Task: estimate the r2SCAN result for Cs₂MnO₇P₂ in Cc, No. 9.
Answer: net magnetic moment μ 0.00 μB/atom

Task: estimate the PBE result for RhCo in R-3m (+2.4% biaxial strain in the (11-20) plane).
Answer: net magnetic moment μ 1.22 μB/atom